cyclo[C(CH₃)(SiI)CHCHCHCH] adsorbed on a Sc/Si-terminated ScSi(010) slab (axes c < a < b) was studied in rev-vdW-DF2 (remark: some starts fell apart, so it may be short-lived), where its internal C-Si bond length of the adsorbate equals 1.98 Å, its internal Si-I bond length of the adsorbate equals 2.75 Å and its internal C-H bond length of the adsorbate equals 1.17 Å.